Q: What does r2SCAN give for arsenic vacancy (V_As) in the vicinity of the HfO2/GaAs(110) interface (7.1 Å into the GaAs from interface 1, the upper (110) face of GaAs against HfO2, at a site bonded to 4 Ga, Fermi level at the VBM of GaAs, against grey As) (remark: one site in one model; not checked against measurements)?
A: The E_f (q = +3) is 3.84 eV, the E_f (q = +2) is 3.67 eV, the E_f (q = +1) is 3.17 eV, the E_f (q = 0) is 3.64 eV and the E_f (q = -1) is 4.01 eV.

Q: What does rev-vdW-DF2 give for atomic H adsorbed on Al-terminated RuAl(100) precovered with 2.5 Me-amd per nm² (1.61 nm² cell, Me-amd: N,N'-dimethylacetamidinate) (remark: this method missed its lab check on clean surfaces)?
A: The formation energy relative to H2(g) is -0.39 eV.

Q: What does r2SCAN give for oxygen vacancy in amorphous In–Ga–Sn–O (In:Ga:Sn = 1:1:1) (site-averaged, EF at the CBM, relative to ½O2) (remark: a learned potential made the glass; not checked against measurements)?
A: The E_f (q = +2) is 2.17 eV.

Q: What does PBEsol on r2SCAN geometries give for a neutral Si monovacancy in orthorhombic iridium monosilicide (IrSi) (space group Pnma, orthorhombic) (remark: not checked against measurements)?
A: The formation energy referenced to bulk Si is 3.62 eV.